Calculated properties

crystal; case; functional; remark; result
conversion of surface-bound Me-amd and NH3 into surface-bound HMe-amd and NH2 on ruthenium (10-15); HMe-amd: N,N'-dimethylacetamidine, Me-amd: N,N'-dimethylacetamidinate; r2SCAN+rVV10//rev-vdW-DF2; not checked against measurements; reaction energy for separately adsorbed reactants and products -0.15 eV
dissociation of adsorbed CH3CH2CHC into adsorbed CH3CHCHC and H on Mo(110); -; optB88-vdW//rev-vdW-DF2; not checked against measurements; reaction energy for separately adsorbed reactants and products -0.46 eV
amorphous SiO2 with 4.1 OH per nm²; "reaction O-H* + CoCp2 → O-Co(C5H5)* + CpH (CoCp2 = bis(cyclopentadienyl)cobalt) at a full inhibitor layer of acetic acid (bound by AcOH + OH* → C2H3O2* + H2O; 3.4 per nm²), 1.45 nm² cell"; r2SCAN+rVV10; "not checked against measurements; one patch of a glass that a learned potential made; the slab has a lower form"; "reaction energy before product desorption, relative to the separated reactants 0.62 eV; reaction energy from the separated reactants to the separated products 0.97 eV"